Simulation summary

Task: estimate the PBEsol on rescaled r2SCAN geometries (VASP) result for substitutional In on the Si site at the (5,3) triple Shockley stacking fault on the (0001) plane in carborundum (SiC) (space group P6$_{3}$mc, No. 186) (4H polytype, Zhdanov notation read toward the Si face, charge state -1, relative to its bulk h site on the lower-energy side of the polar fault) (remark: not checked against measurements; uncertain by about 0.01 eV from the potential step across the fault).
Answer: relative energy of the site in a cubic-stacked layer 0.9 Å from the fault centre towards the anion-terminated face 0.140 eV and segregation energy in a hexagonally stacked layer 1.6 Å from the fault centre towards the cation face 0.059 eV

Q: What does r2SCAN-D4//ωB97X-D3(BJ) give for the gas-phase dissociative electron attachment e⁻ + FeH(CO)2 → Fe(CO)2 + H⁻ (remark: not checked against measurements; the double hybrid and the other functionals disagree; a ground state's spin is unsure)?
A: The thermodynamic threshold (T = 0 K) is 1.85 eV.

Task: estimate the r2SCAN meta-GGA result for an O atom (neighbours Zn at 1.82 Å (which has 3 O), Zn at 1.86 Å (4 O), Zn at 1.97 Å (4 O); 3.28 Å from the defect) at an O vacancy (charge 0; the missing O was bonded to 2 Ga and 2 Zn; nearest metals Ga at 1.4 Å, Ga at 1.6 Å, Zn at 2.3 Å, Zn at 2.8 Å and Zn at 2.9 Å) in amorphous Ga-Zn oxide (Ga:Zn = 1:1) (remark: such values missed their lab check; a learned potential made the glass; the sign means little, as η is near 1).
Answer: ¹⁷O C_Q 3.99 MHz and η$_{Q}$ 0.86

Task: estimate the r2SCAN meta-GGA result for the Si vacancy on Ni/Si-terminated fluorite NiSi2(331) (unreconstructed surface, lowest-energy termination) (remark: this method missed its lab check on pure metals' adatoms; this ideal face wouldn't be stable in equilibrium).
Answer: E$_{m}$ (∥ [-110]) 1.00 eV and hopping barrier across [-110] 1.74 eV